Calculated properties

gaseous GeF4(thf), name: tetrafluoro(tetrahydrofuran)germanium | G0W0@ωB97X-D3(BJ)//ωB97X-D3(BJ) (remark: not checked against measurements) | BE of occupied level 18 (levels counted from the highest, degeneracies grouped) 20.9 eV | BE of occupied level 19 (levels counted from the highest, degeneracies grouped) 21.1 eV | BE of occupied level 20 (levels counted from the highest, degeneracies grouped) 25.0 eV | BE of occupied level 21 (levels counted from the highest, degeneracies grouped) 26.2 eV | BE of occupied level 22 (levels counted from the highest, degeneracies grouped) 33.4 eV | BE of occupied level 23 (levels counted from the highest, degeneracies grouped) 35.6 eV